Computed values

Within MACE-MPA-0 (machine-learned potential), TiVCrN3 (space group P3m1) is found to have a second-order elastic constant C44 of 141.7 GPa, a Poisson's ratio (Hill) of 0.306, a polycrystalline P-wave velocity of 8.019 km s⁻¹, an aggregate shear-wave velocity VS of 4.236 km s⁻¹ and a ΘD (elastic) of 682.2 K. Ca3Mg2Li2P4 (space group P-3m1) was studied in MACE-MPA-0+D3(BJ) (machine-learned potential), where its second-order elastic constant C44 equals 47.34 GPa, its Poisson's ratio (Hill) equals 0.211, its polycrystalline P-wave velocity equals 7.080 km s⁻¹, its aggregate shear-wave velocity VS equals 4.283 km s⁻¹ and its ΘD (elastic) equals 525.2 K. Within MACE-MPA-0 (machine-learned potential), GdTlSe2 (space group R-3m) is found to have a second-order elastic constant C44 of 21.14 GPa, a Poisson's ratio (Hill) of 0.246, a polycrystalline P-wave velocity of 2.966 km s⁻¹, an aggregate shear-wave velocity VS of 1.722 km s⁻¹ and a ΘD (elastic) of 182.6 K. YGaO3 (space group R3c) was studied in MACE-MPA-0 (machine-learned potential), where its second-order elastic constant C44 equals 58.06 GPa, its Poisson's ratio (Hill) equals 0.284, its polycrystalline P-wave velocity equals 5.907 km s⁻¹, its aggregate shear-wave velocity VS equals 3.244 km s⁻¹ and its ΘD (elastic) equals 473.4 K. Within MACE-MPA-0 (machine-learned potential), Ru8Si (space group I4/mmm) is found to have a second-order elastic constant C44 of 168.9 GPa, a Poisson's ratio (Hill) of 0.291, a polycrystalline P-wave velocity of 6.306 km s⁻¹, an aggregate shear-wave velocity VS of 3.423 km s⁻¹ and a ΘD (elastic) of 473.7 K. FeNi3S4 (space group P-43m) was studied in DFT-PBEsol, where its second-order elastic constant C44 equals 23.01 GPa, its maximum atom-resolved spin moment equals 0.647 μB, its Poisson's ratio (Hill) equals 0.280, its polycrystalline P-wave velocity equals 4.455 km s⁻¹, its aggregate shear-wave velocity VS equals 2.464 km s⁻¹ and its ΘD (elastic) equals 324.4 K. Within rVV10, HfMoSe3Te (space group P3m1) is found to have a second-order elastic constant C44 of 15.30 GPa and a Poisson's ratio (Hill) of 0.226. Co8Li3ZnGe4 (space group I4/mmm) was studied in MACE-MPA-0 (machine-learned potential), where its second-order elastic constant C44 equals 88.49 GPa, its Poisson's ratio (Hill) equals 0.267, its polycrystalline P-wave velocity equals 5.172 km s⁻¹, its aggregate shear-wave velocity VS equals 2.916 km s⁻¹ and its ΘD (elastic) equals 427.1 K.